PBE run on tetragonal copper aluminum ditelluride (CuAlTe2) (I-42d), (110) slab, 8.6 Å thin film finished: avg. NN distance r_NN = 2.573 Å, z_max − z_min of the slab's atomic positions = 7.266 Å, shortest nearest-neighbor distance = 2.526 Å
PBEsol run on Co2CuAl, (001) film, about 8 Å thick (on the ordered crystal's own axes), with Zn for the outermost Al finished: work function φ = 4.88 eV
SevenNet-l3i5+D3(BJ) (machine-learned potential) run on tetragonal ordered Hf0.5Zr0.5Si0.5Ge0.5O4 (I-4m2) finished: average volume per atom = 11.4 Å³/atom
MACE-MPA-0+D3(BJ) (machine-learned potential) run on monoclinic TiRhCl6 (C2), 2D sheet, 1 monolayer finished: cleavage energy E_cl = 0.31 J/m^2